At the transition-state theory on HSE06-D3(BJ)//r2SCAN+rVV10 level, the reaction Hf(NMe2)4 → HfC8H24N4(H)* (in which the surface's O-H bond parts, with what it took from the surface in brackets; Hf(NMe2)4 = tetrakis(dimethylamido)hafnium) at a full inhibitor layer of p-toluidine (bound by toluidine + OH* → C7H8N* + H2O; 4.2 per nm²), less one molecule per cell, on amorphous HfO2 with 6.7 OH per nm² (1.19 nm² cell, gas at 10 Pa) (remark: not checked against measurements; one patch of a glass that a learned potential made; the product can fall back, so it assumes a further step that takes 1 s; with estimated vibrations) shows a log10 of the net rate per site in s⁻¹ at 150 °C, ignoring competing reactions of -14.1, a log10 of the net rate per site in s⁻¹ at 250 °C, ignoring competing reactions of -15.4 and a log10 of the net rate per site in s⁻¹ at 350 °C, ignoring competing reactions of -16.2.